Simulation summary

| Crystal | System | Functional | Remark | Transition level above valence band (+1/-1) [eV] |
|---|---|---|---|---|
| N on O's site in amorphous In-Ga-Zn oxide (In:Ga:Zn = 2:1:1) | at an O site originally bonded to Ga at 1.84 Å, Zn at 1.86 Å, In at 2.14 Å | hybrid DFT (HSE06) | a learned potential made the glass; not checked against measurements, and a related check on crystals missed; one site in one model; includes a lasting rearrangement of the glass | 1.87 |